DFT results

CoO2 (space group I4_1/amd) | r2SCAN+U | maximum atomic magnetic moment μ_max 1.01 Bohr magnetons | magnetization 0.00 T | energy of the lowest non-ferromagnetic order relative to the ferromagnetic state -7 meV per magnetic atom
LiGdAl2 (space group Fm-3m) | r2SCAN | maximum atomic magnetic moment μ_max 7.23 Bohr magnetons | magnetization 0.00 T | spin polarization ratio at the Fermi energy (absolute value) 0.0 % | energy of the lowest non-ferromagnetic order relative to the ferromagnetic state -55.7 meV per magnetic atom
Rb2FeO3 (space group C2/c) | r2SCAN | maximum atomic magnetic moment μ_max 2.88 Bohr magnetons | magnetization 0.00 T | energy of the lowest non-ferromagnetic order relative to the ferromagnetic state -108 meV per magnetic atom
Cr2SbAsO6 (space group R3) | r2SCAN+rVV10 | maximum atomic magnetic moment μ_max 2.32 Bohr magnetons | magnetization 0.00 T | energy of the lowest non-ferromagnetic order relative to the ferromagnetic state -101 meV per magnetic atom
Sm2FeSbO7 (space group Imma) | r2SCAN+U (remark: 4f moments left out) | maximum atomic magnetic moment μ_max 4.03 Bohr magnetons | magnetization 0.00 T | energy of the lowest non-ferromagnetic order relative to the ferromagnetic state -60 meV per magnetic atom
Mn2Zn2As2Te (space group I-4m2) | r2SCAN+rVV10 | maximum atomic magnetic moment μ_max 3.97 Bohr magnetons | magnetization 0.00 T | energy of the lowest non-ferromagnetic order relative to the ferromagnetic state -436 meV per magnetic atom
MgTi6Al (space group P-6m2) | r2SCAN | maximum atomic magnetic moment μ_max 0.58 Bohr magnetons | magnetization 0.01 T | spin polarization ratio at the Fermi energy (absolute value) 1 %
NiFe2OF6 (space group C2/c) | r2SCAN+U | maximum atomic magnetic moment μ_max 3.77 Bohr magnetons | magnetization 0.00 T | energy of the lowest non-ferromagnetic order relative to the ferromagnetic state -167.1 meV per magnetic atom
K2NaFeF6 (space group Fm-3m) | r2SCAN | maximum atomic magnetic moment μ_max 4.02 Bohr magnetons | magnetization 0.00 T | energy of the lowest non-ferromagnetic order relative to the ferromagnetic state -1 meV per magnetic atom
RbCoO2 (space group P4/nmm) | r2SCAN+U | maximum atomic magnetic moment μ_max 2.68 Bohr magnetons | magnetization 0.00 T
Lu3Ni2 (space group C2/m) | r2SCAN | maximum atomic magnetic moment μ_max 0.04 Bohr magnetons | magnetization 0.03 T | spin polarization ratio at the Fermi energy (absolute value) 15 % | energy of the lowest non-ferromagnetic order relative to the ferromagnetic state 4 meV per magnetic atom
Cu5Ga3O8 (space group R-3m) | r2SCAN | maximum atomic magnetic moment μ_max 0.86 Bohr magnetons | magnetization 0.00 T | spin polarization ratio at the Fermi energy (absolute value) 0.0 % | energy of the lowest non-ferromagnetic order relative to the ferromagnetic state -31 meV per magnetic atom
BaCr2OS2 (space group P4/mmm) | r2SCAN | maximum atomic magnetic moment μ_max 2.87 Bohr magnetons | magnetization 0.00 T | spin polarization ratio at the Fermi energy (absolute value) 0.0 % | energy of the lowest non-ferromagnetic order relative to the ferromagnetic state -208 meV per magnetic atom
MnO (space group P42/mnm) | r2SCAN+U | maximum atomic magnetic moment μ_max 3.99 Bohr magnetons | magnetization 0.00 T | energy of the lowest non-ferromagnetic order relative to the ferromagnetic state -125.6 meV per magnetic atom; vs lab value: MnO (rock-salt, Fm-3m): ordered moment 4.7 μB (for Mn)
Na2MnCl6 (space group R-3) | r2SCAN+rVV10 | maximum atomic magnetic moment μ_max 2.92 Bohr magnetons | magnetization 0.17 T | energy of the lowest non-ferromagnetic order relative to the ferromagnetic state 0.0 meV per magnetic atom
CaCo3O6 (space group Cm) | r2SCAN (remark: the magnetic order is undecided) | maximum atomic magnetic moment μ_max 0.29 Bohr magnetons | magnetization 0.00 T | spin polarization ratio at the Fermi energy (absolute value) 0.0 % | energy of the lowest non-ferromagnetic order relative to the ferromagnetic state -1 meV per magnetic atom
Li2EuSn (space group Fm-3m) | r2SCAN | maximum atomic magnetic moment μ_max 6.86 Bohr magnetons | magnetization 0.94 T | spin polarization ratio at the Fermi energy (absolute value) 84 % | energy of the lowest non-ferromagnetic order relative to the ferromagnetic state 2.5 meV per magnetic atom
MnCrGeO6 (space group Pm) | r2SCAN+U (remark: the magnetic order is undecided) | maximum atomic magnetic moment μ_max 2.63 Bohr magnetons | magnetization 0.00 T | spin polarization ratio at the Fermi energy (absolute value) 0.0 % | energy of the lowest non-ferromagnetic order relative to the ferromagnetic state -1 meV per magnetic atom
KNiPdF5 (space group Amm2) | r2SCAN+U | maximum atomic magnetic moment μ_max 1.72 Bohr magnetons | magnetization 0.00 T | energy of the lowest non-ferromagnetic order relative to the ferromagnetic state -143 meV per magnetic atom
Nb4O5 (space group P4_2/nmc) | r2SCAN | maximum atomic magnetic moment μ_max 0.17 Bohr magnetons | magnetization 0.00 T | energy of the lowest non-ferromagnetic order relative to the ferromagnetic state -13 meV per magnetic atom
Gd2AlGe2 (space group Immm) | r2SCAN | maximum atomic magnetic moment μ_max 7.18 Bohr magnetons | magnetization 1.58 T | spin polarization ratio at the Fermi energy (absolute value) 37 % | energy of the lowest non-ferromagnetic order relative to the ferromagnetic state 6 meV per magnetic atom
WFeCo4Ga2 (space group I4_1/amd) | r2SCAN | maximum atomic magnetic moment μ_max 3.09 Bohr magnetons | magnetization 0.97 T | spin polarization ratio at the Fermi energy (absolute value) 100 % | energy of the lowest non-ferromagnetic order relative to the ferromagnetic state 108 meV per magnetic atom
MnRuSb (space group P4/nmm) | r2SCAN | maximum atomic magnetic moment μ_max 4.03 Bohr magnetons | magnetization 0.89 T | spin polarization ratio at the Fermi energy (absolute value) 18 % | energy of the lowest non-ferromagnetic order relative to the ferromagnetic state 38.8 meV per magnetic atom
ilmenite-type MnSnO3 | r2SCAN+U | maximum atomic magnetic moment μ_max 4.21 Bohr magnetons | magnetization 0.00 T | energy of the lowest non-ferromagnetic order relative to the ferromagnetic state -13 meV per magnetic atom